Simulation summary

melt-quenched amorphous InGaZnO4 (quench rate 270 K/ps), Ga atom (bonded to 4 O; 3.47 Å from the defect) at an O vacancy (charge +2; the missing O was bonded to 2 In and 1 Ga; nearest metals Ga at 1.9 Å, In at 2.4 Å, In at 2.6 Å, Ga at 3.5 Å and Ga at 3.5 Å) / r2SCAN (remark: such values missed their lab check; a learned potential made the glass; the sign means little, as η is near 1) / ⁷¹Ga quadrupolar coupling constant C_Q 16.4 MHz / η (EFG) 0.91